DFT results

Formula  Space group  Method  Remark  Direct absorption edge (α = 1 μm⁻¹) [eV]  Computed optical absorption onset relative to Eg [eV]  Direct absorption edge (α = 10 μm⁻¹) [eV]  α_dir(589 nm) [per μm]  Ideal solar cell efficiency for a 0.5 μm thick absorber with direct absorption only [%]
LiBSe2  #122  r2SCAN shifted to the HSE06 gap  -  4.16  1.33  4.56  0.00  0.1
Mn3TiO8  #186  r2SCAN+U shifted to the HSE06 gap  -  3.43  0.09  3.67  0.00  1.5
K2Mo3O10  #15  r2SCAN shifted to the HSE06 gap  -  4.99  0.14  5.12  0.00  0.0
Tb2O(SeO3)2  #138  r2SCAN shifted to the HSE06 gap  4f levels left out  4.93  0.30  5.94  0.00  0.0
SiOF2  #52  r2SCAN+rVV10 shifted to the HSE06 gap  -  9.23  0.82  10.39  0.00  0.0
V3OF11  P-1  r2SCAN+U+rVV10 shifted to the HSE06 gap  -  3.59  0.05  4.12  0.00  0.9
Zn2MnSbO6  #1  r2SCAN+U shifted to the HSE06 gap  -  2.98  0.08  3.78  0.00  3.8
RbAg2PO4  #121  r2SCAN shifted to the HSE06 gap  -  4.02  1.37  5.73  0.00  0.2
Sr2LaF7  R3m  r2SCAN shifted to the HSE06 gap  -  7.96  0.06  9.07  0.00  0.0
CdThBr6  #148  r2SCAN+rVV10 shifted to the HSE06 gap  -  4.21  0.11  4.48  0.00  0.0
HgMoO4  #15  r2SCAN shifted to the HSE06 gap  -  3.91  0.34  4.47  0.00  0.1
C12H9ClN4O6  #4  r2SCAN+rVV10 shifted to the HSE06 gap  -  2.87  0.00  3.32  0.00  5.5
C7H7NO4  #33  r2SCAN+rVV10 shifted to the HSE06 gap  -  3.13  0.02  3.28  0.00  2.7
Y2NBrCl2  #12  r2SCAN+rVV10 shifted to the HSE06 gap  -  3.48  0.49  4.34  0.00  0.9
NaTlNpCl5  #15  r2SCAN+rVV10 shifted to the HSE06 gap  -  3.84  0.27  5.06  0.00  0.3
LaOI  #129  r2SCAN+rVV10 shifted to the HSE06 gap  -  4.83  0.24  5.33  0.00  0.0
ScGeSbO6  #102  r2SCAN shifted to the HSE06 gap  -  4.48  0.69  5.49  0.00  0.0
Li4NiGeO6  C2  r2SCAN+U shifted to the HSE06 gap  -  3.56  0.37  3.62  0.00  0.9
C12H15ClO3  #2  r2SCAN+rVV10 shifted to the HSE06 gap  -  4.07  0.06  4.07  0.00  0.0
BaCeGeO5  #15  r2SCAN shifted to the HSE06 gap  -  4.49  0.29  4.73  0.00  0.0
BaSrBiSbO6  #2  r2SCAN shifted to the HSE06 gap  -  3.88  0.97  3.99  0.00  0.1
KHIF  Cm  r2SCAN shifted to the HSE06 gap+SOC  -  5.06  0.08  6.08  0.00  0.0
Li2PbSnSeS3  #8  r2SCAN shifted to the HSE06 gap  -  2.94  0.21  3.09  0.00  4.9
C17H12O5  P21  r2SCAN+rVV10 shifted to the HSE06 gap  -  3.25  0.01  3.25  0.00  2.4
MgNiGe2O6  #14  r2SCAN+U shifted to the HSE06 gap  -  4.79  0.60  5.59  0.00  0.0
C18H20Au2N8  P-1  r2SCAN+rVV10 shifted to the HSE06 gap  -  3.95  0.13  4.49  0.00  0.1
C8H7ClO3  #4  r2SCAN+rVV10 shifted to the HSE06 gap  -  4.96  0.00  5.28  0.00  0.0
BaSr3Cu8(BO3)8  #16  r2SCAN shifted to the HSE06 gap  -  3.90  0.06  3.96  0.00  0.1
TlPbF3  #161  r2SCAN shifted to the HSE06 gap+SOC  -  4.60  0.18  4.86  0.00  0.0
β-Be3N2  -  r2SCAN shifted to the HSE06 gap  -  6.16  1.52  6.23  0.00  0.0
C11H19ClNNbOSi  #2  r2SCAN+rVV10 shifted to the HSE06 gap  -  4.15  0.01  4.94  0.00  0.0
β-ZnC2O4  -  r2SCAN shifted to the HSE06 gap  -  5.20  0.01  5.80  0.00  0.0